Formula & Space group & System & Theory & Remark & WF [eV] \\
\hline
SrMgPdSi2 & I-4m2 & (100)-oriented surface, 4.2 Å thin film & mBEEF & - & 2.8 \\
ScTiP & P4/nmm & (101)-oriented surface, 13.1 Å thin film & v2-sregTM & - & 3.2 \\
δ-Mn2GeO4 & - & (010)-oriented surface, 13.9 Å thin film & DFT-LDA & not the ground state & 4.3 \\
Hf3TaRh2 & P4/mmm & (110)-oriented surface, 4.6 Å thin film & GGA-PBEsol & - & 4.0 \\